Calculated properties

CdIn2GeO6 (P-6m2) by HSE06 => calculated energy gap 0.00 eV
tetragonal CuRu (P4/mmm) by PBE => calculated energy gap 0.00 eV